With r2SCAN+rVV10 shifted to the HSE06 gap, we obtain for AgIn5Te4Se4 (P-42m) a refractive index at 589 nm (across c) of 3.17 and a refractive index at 589 nm (along c) of 3.35.
With r2SCAN shifted to the HSE06 gap, we obtain for Rb₂NaZrOF₅ (I4mm) a refractive index at 589 nm (across c) of 1.50 and a refractive index at 589 nm (along c) of 1.59.
With r2SCAN+rVV10 shifted to the HSE06 gap, we obtain for CaPb₂I₆ (R-3m) a refractive index at 589 nm (across c) of 2.47 and a refractive index at 589 nm (along c) of 2.43.
Calculations on Mg₁₄CoAlO₁₆ (Pmmm) with r2SCAN+U shifted to the HSE06 gap yield a refractive index at 589 nm (along a) of 1.78, a refractive index at 589 nm (along b) of 1.77 and a refractive index at 589 nm (along c) of 1.76.
With r2SCAN+rVV10 shifted to the HSE06 gap, we obtain for Cs2CuHgCl6 (I4/mmm) a refractive index at 589 nm (across c) of 2.21 and a refractive index at 589 nm (along c) of 2.01.
With r2SCAN+U shifted to the HSE06 gap, we obtain for BaMn₃Fe₃O₁₁ (Cmcm) a refractive index at 589 nm (along a) of 2.64, a refractive index at 589 nm (along b) of 2.67 and a refractive index at 589 nm (along c) of 2.49.
Calculations on Li₄Ca₃Ge₂N₆ (C2/m) with r2SCAN shifted to the HSE06 gap yield a refractive index at 589 nm (at 31° from c) of 2.20, a refractive index at 589 nm (at 29° from a) of 2.27 and a refractive index at 589 nm (along b) of 2.27.
With r2SCAN+rVV10 shifted to the HSE06 gap, we obtain for C₈H₄Cl₂N₂ (C2/c) a refractive index at 589 nm (at 28° from a) of 1.56, a refractive index at 589 nm (at 33° from c) of 2.00 and a refractive index at 589 nm (along b) of 2.46.
Calculations on BaMg₂MnH₈ (P-3m1) with r2SCAN shifted to the HSE06 gap yield a refractive index at 589 nm (across c) of 2.03 and a refractive index at 589 nm (along c) of 2.02.
With r2SCAN shifted to the HSE06 gap, we obtain for Li₂BrCl (P3m1) a refractive index at 589 nm (across c) of 1.64 and a refractive index at 589 nm (along c) of 1.65.
Experiment gives MgCO3 (magnesite, R-3c) a refractive index of 1.509 (at 589 nm, along c). Experiment gives MgCO3 (trigonal, R-3c) a refractive index of 1.7 (at 589 nm, in the basal plane, 293 K). With r2SCAN shifted to the HSE06 gap, we obtain for MgCO₃ (P321) a refractive index at 589 nm (across c) of 1.71 and a refractive index at 589 nm (along c) of 1.51.
With r2SCAN shifted to the HSE06 gap, we obtain for BaP₈ (P-1) a refractive index at 589 nm (at 21° from a) of 3.53, a refractive index at 589 nm (at 31° from c) of 3.81 and a refractive index at 589 nm (at 24° from b) of 3.98.